AMSET without the carriers' screening of phonons (r2SCAN's bands fitted to HSE06's, with spin-orbit coupling) gives GaAl2N3 (#8) a share of polar phonons in the pure crystal's scattering of holes at 600 K of 83 %, a ratio of the best axis's peak power factor with holes at 600 K by AMSET to the worst axis's at that doping of 1.8, a peak power factor with holes at 600 K by AMSET along the best axis of 12.9 μW/(cm K²), a conductivity with 10¹⁹ holes per cm³ at 600 K by AMSET of 8 S/cm and a mobility with 10¹⁹ holes per cm³ at 600 K by AMSET of 5 cm²/(V s).
AMSET without the carriers' screening of phonons (r2SCAN's bands fitted to HSE06's, with spin-orbit coupling) gives AgMg2GaS4 (#121) a share of polar phonons in the pure crystal's scattering of holes at 600 K of 92 %, a ratio of the best axis's peak power factor with holes at 600 K by AMSET to the worst axis's at that doping of 2.7, a peak power factor with holes at 600 K by AMSET along the best axis of 6.6 μW/(cm K²), a conductivity with 10¹⁹ holes per cm³ at 600 K by AMSET of 1 S/cm and a mobility with 10¹⁹ holes per cm³ at 600 K by AMSET of 1 cm²/(V s).
AMSET without the carriers' screening of phonons (r2SCAN's bands fitted to HSE06's, with spin-orbit coupling) predicts that MgGeP2 (#122) has a share of polar phonons in the pure crystal's scattering of holes at 600 K of 91 %, a ratio of the best axis's peak power factor with holes at 600 K by AMSET to the worst axis's at that doping of 1.0, a peak power factor with holes at 600 K by AMSET along the best axis of 21.0 μW/(cm K²), a conductivity with 10¹⁹ holes per cm³ at 600 K by AMSET of 51 S/cm and a mobility with 10¹⁹ holes per cm³ at 600 K by AMSET of 32 cm²/(V s).
AMSET without the carriers' screening of phonons (r2SCAN's bands fitted to HSE06's, with spin-orbit coupling) predicts that HgZn4Se5 (R3m) has a share of polar phonons in the pure crystal's scattering of holes at 600 K of 93 %, a ratio of the best axis's peak power factor with holes at 600 K by AMSET to the worst axis's at that doping of 46.4, a peak power factor with holes at 600 K by AMSET along the best axis of 3.9 μW/(cm K²), a conductivity with 10¹⁹ holes per cm³ at 600 K by AMSET of 15 S/cm and a mobility with 10¹⁹ holes per cm³ at 600 K by AMSET of 9 cm²/(V s).